Computed values

According to rev-vdW-DF2, GaEt3 adsorbed on bare Ir(111) (coverage 0.98 per nm², reacted: split into GaC2H5 (on Ir) and 2 × C2H5 (on Ir), 2 Ga-C bonds opened) has a d_min(Ga_ads-Ir_surf) of 2.50 Å.